r²SCAN run on Zn impurity in a Σ7 [-111](321) symmetric tilt boundary of FCC Cu, solute coverage 1.05 atoms/nm² (remark: this method missed its lab check) finished: E_seg at the most stable site (reference: most stable site in bulk Cu, negative = bound) = -0.13 eV